Y2MgRuC (space group P4/mmm) / r²SCAN / main component V_zz of the EFG tensor at Ru: -21.9 ×10²¹ V/m² / asymmetry parameter η of the Ru EFG tensor: 0.00 / absolute value of eQV_zz/h at the ruthenium nucleus: 244 MHz / maximum ruthenium nuclear quadrupole resonance (NQR) frequency: 73.1 MHz / main component V_zz of the EFG tensor at C: -3.52 ×10²¹ V/m² / asymmetry parameter η of the C EFG tensor: 0.00
La4YCu5 (space group P4/mmm) / r²SCAN / 5d-projected local density of states at the Fermi level per eV per lanthanum atom: 0.92 / 4f-projected local density of states at the Fermi level per eV per lanthanum atom: 0.12 / 4d-projected local density of states at the Fermi level per eV per yttrium atom: 0.77 / 3d-projected local density of states at the Fermi level per eV per copper atom: 0.11
C8H24AsInSi2 (space group P-1) / r2SCAN+rVV10 / valence-band separation E_v1 − E_v2: 0.25 eV
Bi2CuO3(SO4) (space group C2/c) / r2SCAN+U / Bi 6s electron count per atom (filled states): 1.8 / Bi 6s-band center vs. VBM (occupied states): -8.22 eV / Bi 6p electron count per atom (filled states): 1.3 / Bi 6p-band center vs. VBM (occupied states): -3.53 eV / Cu 3d electron count per atom (filled states): 9.2 / Cu 3d-band center vs. VBM (occupied states): -3.10 eV
C9H10O2 (space group P21) / r2SCAN+rVV10 / first-neighbor distance r(H–O): 1.01 angstrom / first-neighbor distance r(C–H): 1.08 angstrom / first-neighbor distance r(C–O): 1.23 angstrom / minimum C–C interatomic distance: 1.39 angstrom
Y4Sc3S8 (space group C2/m) / r²SCAN / imaginary part of the interband dielectric function at 3 eV: 0.74 / imaginary part of the interband dielectric function at 5 eV: 5.5
CsPbScF6 (space group P312) / r²SCAN / mean atoms-in-molecules (AIM) basin volume for Cs: 38.7 Å3 / mean atoms-in-molecules (AIM) basin volume for Pb: 23.6 Å3 / mean atoms-in-molecules (AIM) basin volume for Sc: 8.2 Å3 / mean atoms-in-molecules (AIM) basin volume for F: 18.0 Å3
CaMgAu2Al (space group I-4m2) / r²SCAN / free-carrier plasma energy without interband screening: 5.99 eV / smallest eigenvalue of the unscreened plasma frequency tensor: 5.43 eV / first (lowest) plasmon energy: 9.44 eV / −ε′/ε″ (633 nm): 2.0 / opaque-surface solar absorptance α_sol: 24 % / visible light transmittance of a 10 nm film: 38 %